DFT results

ZnMn4S8 (space group R-3m), (01-12) surface by r2SCAN => surface formation energy 0.35 J/m2
Be3ZnSe4 (space group I-42m), (102) facet by r2SCAN => surface formation energy 0.50 J/m2
BiSb3Se6 (space group P21/m), (10-1) surface by r²SCAN+rVV10 => surface formation energy 0.34 J/m2
InAs (indium arsenide), (331) facet by r2SCAN => surface formation energy 0.77 J/m2 [experiment: InAs (F-43m): surface energy 0.43 J/m² (single crystal, (110) face, indentation)]
BiInTi6 (space group Amm2), (011) facet by r2SCAN => surface formation energy 1.29 J/m2
RuScP (space group Pnma), (101) facet by r2SCAN => surface formation energy 1.70 J/m2
As2Se2S (space group C2/m), (20-1) facet by r²SCAN+rVV10 => surface formation energy 0.31 J/m2
Tm5Te8 (space group C2/m), (11-1) facet by r²SCAN+rVV10 => surface formation energy 0.48 J/m2
MgBi2O5 (space group Pbca), (021) facet by r2SCAN => surface formation energy 0.83 J/m2
Ti4SiN3 (space group P63/mmc), (10-12) surface by r2SCAN => surface formation energy 1.95 J/m2
WTaKO6 (space group Ima2), (013) facet by r2SCAN => surface formation energy 0.83 J/m2
SnZn15Ge16As8P24 (space group P1), (11-2) facet by r2SCAN => surface formation energy 0.77 J/m2
RhGa7Ag8O16 (space group R-3m), (01-18) facet by r2SCAN (remark: may be polar) => surface formation energy 1.37 J/m2
La2PdAl4Ge2 (space group I4/mmm), (001) surface by r2SCAN => surface formation energy 0.75 J/m2
Sn5Ni5Nb4 (space group I-4), (121) facet, non-spin-polarized by r2SCAN (remark: may be polar) => surface formation energy 1.85 J/m2
FeMnB (space group Fmmm), (101) facet by r2SCAN => surface formation energy 2.30 J/m2
WVHf (space group Imma), (112) facet by r2SCAN => surface formation energy 2.79 J/m2
AlOs3Hf2 (space group R-3m), (0001) facet by r2SCAN => surface formation energy 2.42 J/m2
Y3CBi (space group Pm-3m), (110) surface by r2SCAN => surface formation energy 0.99 J/m2
Cu2MgIn2S5 (space group Cm), (20-1) surface by r2SCAN => surface formation energy 0.60 J/m2
Al3Y2Si4 (space group Cmce), (011) facet by r2SCAN => surface formation energy 0.94 J/m2
AlIrV6 (space group Pm-3), (312) facet by r2SCAN => surface formation energy 2.99 J/m2
Ru9CoTc3 (space group Pm), (001) facet by r2SCAN => surface formation energy 2.68 J/m2
Pd2LaO4 (space group I4_1/a), (101) facet by r2SCAN => surface formation energy 1.35 J/m2
BiRhDy (space group P-62m), (30-32) facet by r2SCAN => surface formation energy 0.87 J/m2
PbAgEr (space group P-62m), (20-21) facet by r2SCAN => surface formation energy 0.97 J/m2
NiNbAs (space group Pnma), (210) facet, non-spin-polarized by r2SCAN => surface formation energy 1.49 J/m2
NiMo5Ta6 (space group Immm), (100) facet, non-spin-polarized by r2SCAN => surface formation energy 2.83 J/m2
AlInO3 (space group P6_3/mmc), (10-10) facet by r2SCAN => surface formation energy 1.17 J/m2
Pt2ErSi2 (space group P4/nmm), (112) facet by r2SCAN => surface formation energy 1.29 J/m2
Bi2Rh2Li3 (space group R3m), (01-18) facet by r2SCAN => surface formation energy 0.77 J/m2
CsAs2Te4 (space group P1), (001) surface by r2SCAN => surface formation energy 0.09 J/m2